{"compound": "Ni7SiAl8", "space_group": "I4/mmm", "system": "close pair", "method": "HSE06", "density of states N(E) averaged over approximately EF ± 0.4 eV [states/eV per atom]": 0.221}